DFT results

amorphous InGaZnO$_{4}$ with one O atom replaced by N, O site with bonds of 1.90 Å to Ga, 2.13 Å to Zn, and 2.18 and 2.25 Å to In before substitution / HSE06 (remark: a learned potential made the glass; not checked against measurements, and a related check on crystals missed; one site in one model) / transition level ε(+1/-1) measured from the VBM 1.59 eV